Computed values

Q: What does r²SCAN give for GaSb?
A: The r2SCAN high-frequency relative permittivity is 15.73.
Experiment gives it an electronic permittivity of 14.44 (cubic, 298 K).

Task: estimate the r²SCAN result for hexagonal CrSi2.
Answer: r2SCAN high-frequency relative permittivity 26.78
When it is measured, the electronic permittivity is 28.1.

Task: estimate the r²SCAN result for ZnMoSeO6 (P21212, orthorhombic).
Answer: r2SCAN high-frequency relative permittivity 4.54

Q: What does r²SCAN give for Cs3KHf2O6 (P63/mcm, hexagonal)?
A: The r2SCAN high-frequency relative permittivity is 3.80.

Q: What does r²SCAN give for Cs2Ag2Cu2TaVTe8 (P1, triclinic)?
A: The r2SCAN high-frequency relative permittivity is 7.13.

Task: estimate the r²SCAN result for ZnBe2Se3 (I-4m2).
Answer: r2SCAN high-frequency relative permittivity 5.84

Q: What does r²SCAN give for Ge3Si (I-42d)?
A: The r2SCAN high-frequency relative permittivity is 14.63.

Q: What does r²SCAN give for Ba2AlTaO6 (Fm-3m, cubic)?
A: The r2SCAN high-frequency relative permittivity is 4.31.

Q: What does r²SCAN give for Bi2S3 (C2/m, monoclinic)?
A: The r2SCAN high-frequency relative permittivity is 10.24.
Experiment gives Bi2S3 (orthorhombic, Pnma) an electronic permittivity of 10.9.

Task: estimate the r²SCAN result for Si.
Answer: r2SCAN high-frequency relative permittivity 11.71
In experiments on it, the electronic permittivity is 12 (rounded value).

Q: What does r²SCAN give for InGa2AlSb4 (P-42m, tetragonal)?
A: The r2SCAN high-frequency relative permittivity is 13.83.

Task: estimate the r²SCAN result for TlPO3 (P-421c, tetragonal).
Answer: r2SCAN high-frequency relative permittivity 3.30

Q: What does r²SCAN give for TlI2 (P21/c, monoclinic)?
A: The r2SCAN high-frequency relative permittivity is 6.96.

Task: estimate the r²SCAN result for delafossite LaCuO2 (R-3m, rhombohedral).
Answer: r2SCAN high-frequency relative permittivity 4.57

Q: What does r²SCAN give for BaSrPH (P21/c, monoclinic)?
A: The r2SCAN high-frequency relative permittivity is 6.55.

Task: estimate the r²SCAN result for Mg4BeSi10O25 (Cmme, orthorhombic).
Answer: r2SCAN high-frequency relative permittivity 2.23

Task: estimate the r²SCAN result for TiSnF6 (P1, triclinic).
Answer: r2SCAN high-frequency relative permittivity 2.94

Q: What does r²SCAN give for MgAlPS (R3m, rhombohedral)?
A: The r2SCAN high-frequency relative permittivity is 5.43.

Q: What does r²SCAN give for FeZrTe (F-43m)?
A: The r2SCAN high-frequency relative permittivity is 18.49.

Q: What does r²SCAN give for LaBeSbO5 (C2/c, monoclinic)?
A: The r2SCAN high-frequency relative permittivity is 3.80.

Task: estimate the r²SCAN result for GeSi3 (Pna21).
Answer: r2SCAN high-frequency relative permittivity 12.21

Q: What does r²SCAN give for cubic ZnS?
A: The r2SCAN high-frequency relative permittivity is 5.43.
Measurements on ZnS (F-43m) find an electronic permittivity of 5.2 (sphalerite).

Q: What does r²SCAN give for NaTaO3 (R3c, rhombohedral)?
A: The r2SCAN high-frequency relative permittivity is 4.63.

Task: estimate the r²SCAN result for RbSb3Se5 (P21/c, monoclinic).
Answer: r2SCAN high-frequency relative permittivity 9.28